Computed values

## intermetallic AcMg3Zn2 (space group P6/mmm, hexagonal)
r²SCAN results
volume: 23.6 Å³/atom

## ordered Ge0.5Si0.5O2 (space group P3121, trigonal), Cu_i defect
r2SCAN, against HSE06's band edges results
defect's donor level, below the conduction-band bottom: 1.74 eV
defect's acceptor level, above the valence-band top: 4.77 eV
defect's deepest level, from the nearer band edge: 1.74 eV

## W15PtC16 (tungsten platinum carbide) (space group Fmm2, orthorhombic)
r²SCAN results
bulk modulus: 391 GPa

## intermetallic Fe4Ga (211) (space group I4/m, tetragonal)
r²SCAN results
surface energy: 2.11 J/m2

## Ta2GeB (space group P63/mmc, hexagonal)
r²SCAN results
calculated band gap: 0.00 eV

## MgNiSiO4 (space group Imma)
r2SCAN+U results
bulk modulus: 208 GPa

## La16TiPd15Sb32 (lanthanum titanium palladium antimonide) (space group I-42m, tetragonal), (112) surface
r2SCAN+rVV10 results
surface energy: 0.95 J/m2

## Nb12WO33 (space group C2), N on O's site
the study of a defect (r2SCAN, along one configuration coordinate) results
defect's Huang-Rhys factor: 17.6
room-temperature width of the acceptor's emission band: 0.708 eV

## ScPtSi2 (scandium platinum silicide) (space group Pnma, orthorhombic), without spin polarization
r²SCAN results
formation energy: -0.90 eV/atom

## Heusler Co2ZrAl
r²SCAN results
spin polarisation of the current, negative for the minority spin: 0.00 %
lowest plasma frequency of any direction: 3.96 eV
highest plasma frequency of any direction: 3.96 eV
resistivity times mean free path: 18.9 10⁻¹⁶ Ω m²
resistivity times mean free path, along the best axis: 18.9 10⁻¹⁶ Ω m²
resistivity times mean free path, along the worst axis: 18.9 10⁻¹⁶ Ω m²

## Pr2ZnBi4 (space group P-4m2)
r2SCAN+rVV10 results
formation energy: -0.71 eV/atom

## Hg2CdSeS2 (space group Cmc21, orthorhombic)
the study of doping limits (r2SCAN+rVV10, against HSE06's band edges) results
n-type doping limit below the conduction-band bottom: -0.66 eV
p-type doping limit above the valence-band top: 0.09 eV

## intermetallic NdIr3 (10-11) (space group R-3m, rhombohedral)
r²SCAN results
work function: 3.20 eV

## intermetallic ScAgZn4 (space group F-43m, cubic)
r²SCAN results
formation energy: -0.19 eV/atom

## spinel ZnCr2O4 (311)
r2SCAN+U results
surface energy: 2.03 J/m2

## Sr (100) (space group Fm-3m, cubic)
r2SCAN+rVV10 results
work function: 2.60 eV
measured: Sr (fcc, Fm-3m): work function = 2.74 eV (photoelectric)